Calculated properties

La2O2Se [P-3m1], +2.25% uniaxial strain along [0001], other dimensions held; DFT-LDA; calculated direct gap Eg,dir 2.413 eV
Sc3PbS4 [Pm-3m]; PET-OMAD-S (machine-learned potential); bulk elastic modulus 89 GPa
B2 IrAl [Pm-3m], at 2 GPa; r2SCAN meta-GGA; mean Fermi velocity ⟨vF⟩ 4.273 10⁵ m/s; isotropically averaged Drude plasma energy 4.343 eV; bulk resistivity × MFP, directional mean 24.31 10⁻¹⁶ Ω m²
ordered Ga0.5In0.5N [R3m]; CHGNet 0.3.0 (machine-learned potential); wavenumber of the lowest-lying optical phonon at the Brillouin zone centre (negative if imaginary) 85.19 cm^-1